Simulation summary

[r2SCAN+rVV10] Al(C₄O₄)(OH)·3H₂O in P1̄, no. 2: electron density of states mass = 16 m_e, effective density of conduction states at 300 K = 1.7e+21 per cm³, distance to the next conduction band = 0.01 eV, hole mass = 12 m_e, hole density of states mass = 12 m_e, effective density of valence states at 300 K = 1.1e+21 per cm³
[r²SCAN] Ca₄MgPd₃ in I4/mcm, no. 140: states at the Fermi level per eV per atom of its element (Ca 3d) = 0.35, states at the Fermi level per eV per atom of its element (Pd 4d) = 0.096